{"compound": "Zn₁₆AsO₁₅", "space_group": "Cm", "method": "B3LYP", "calculated band gap [eV]": 1.4}